Calculated properties

At the HSE06-D3(BJ)//r²SCAN+rVV10 with a CCSD(T) cluster correction level, the etch step (*Ge)2(*GeF)GeF + MeOH(g) → (*Ge)2(*GeF)Ge(OCH3) + HF(g) (MeOH replacing F) on germanium (100) surface in the 2×1 reconstruction with one fluorine atom at each end of every dimer (1.28 nm² surface cell) (remark: r2SCAN+rVV10 missed its lab check on barriers) shows an activation barrier (from the adsorbed state) of 0.54 eV, a transition-state energy (relative to the separated reactants) of -0.12 eV, a reverse barrier (from the adsorbed products) of 0.50 eV and an overall barrier (largest rise from any state to a later one, desorption included) of 0.56 eV.

According to HSE06-D3(BJ)//r²SCAN+rVV10 with a ωB97M-V cluster correction, the etch step (*C)2(*CH)CH + CH3(g) → (*C)2(*CH)C• + CH4(g) (CH3• taking H) on diamond(100)-(2×1) with each dimer atom capped by one H (1.01 nm² surface cell) (remark: r2SCAN+rVV10 missed its lab check on barriers; semilocal DFT tends to lower or remove radicals' barriers) has an activation barrier (from the adsorbed state) of 0.62 eV, a transition-state energy (relative to the separated reactants) of 0.50 eV and a reverse barrier (from the adsorbed products) of 0.68 eV.

According to HSE06-D3(BJ)//r²SCAN+rVV10, the etch step (*As)2(*AsCl)InCl → the surface without it + InCl(g) (InCl leaving; once the site has reacted with 1 Cl2) on adsorbate-free InAs(110) (1.57 nm² surface cell) (remark: not checked against measurements; it's only for a move to another site; other bonds change too; the saddle covers only part of the step; the saddle may be that of another motion) has an activation barrier of 2.29 eV, a reverse barrier (from the adsorbed products) of 0.64 eV and an overall barrier (largest rise from any state to a later one, desorption included) of 2.78 eV.

At the RPBE//r²SCAN+rVV10 level, the reaction SiH2Cl2(g) → SiH2Cl* + Cl* (dissociative adsorption; SiH2Cl goes to the P atom and Cl to the Ge atom) at the two atoms of one dimer (bare Ge and bare P) on otherwise hydrogen-covered germanium (001)-(2×1) surface (2.56 nm² surface cell) (remark: r2SCAN+rVV10 missed its lab check on barriers) shows an activation barrier (from the adsorbed state) of 0.64 eV, a transition-state energy (relative to the separated reactants) of 0.90 eV, a reverse barrier of 0.38 eV and an overall barrier (largest rise from any state to a later one) of 0.90 eV.

At the RPBE//r²SCAN+rVV10 level, the ligand transfer O* + COF2 → O-COF* + F*, which hands F to a top Ti atom (originally bonded to 5 O) on clean rutile TiO2(110) surface (1.15 nm² surface cell) (remark: not checked against measurements; sensitive to the slab's thickness) shows an activation barrier (from the adsorbed state) of 0.93 eV, a transition-state energy (relative to the separated reactants) of 0.93 eV and a reverse barrier of 2.21 eV.

According to rev-vdW-DF2//r²SCAN+rVV10, the ligand transfer F* + In(CH3)3 → CH3* + InF(CH3)2, which hands CH3 to a top Sc atom (originally bonded to 5 F) on ScF3(100) at its fivefold site (1.62 nm² cell) (remark: r2SCAN+rVV10 missed its lab check on barriers; no saddle was found; the product has a lower form) has an activation barrier (from the adsorbed state) of 3.08 eV.

According to ωB97M-V//r²SCAN+rVV10, the reaction AsH3(g) + Cl* → AsH2* + HCl(g) (exchange with a surface group; the molecule's H atom bonds to the surface group's Cl atom, and the rest of the molecule stays on the surface) at a surface Ga atom on otherwise clean GaSb(110) (a neighbouring Sb bears H, 1.58 nm² cell) (remark: not checked against measurements) has an activation barrier (from the adsorbed state) of 0.85 eV, a transition-state energy (relative to the separated reactants) of 0.01 eV, a reverse barrier (from the adsorbed products) of -0.05 eV and an overall barrier (largest rise from any state to a later one, desorption included) of 1.38 eV.

According to ωB97M-V//r²SCAN+rVV10, the ligand transfer F* + In(CH3)3 → CH3* + InF(CH3)2, which hands CH3 to a top Si atom (originally bonded to 3 N and 1 F) on β-Si3N4(0001) slab whose surface carries 6.0 F atoms and 6.0 NH species per nm² (1.50 nm² surface cell) (remark: r2SCAN+rVV10 missed its lab check on barriers; a higher saddle may lie on the way) has an activation barrier (from the adsorbed state) of 1.83 eV, a transition-state energy (relative to the separated reactants) of 1.23 eV, a reverse barrier (from the adsorbed products) of 1.59 eV and an overall barrier (largest rise from any state to a later one, desorption included) of 1.83 eV.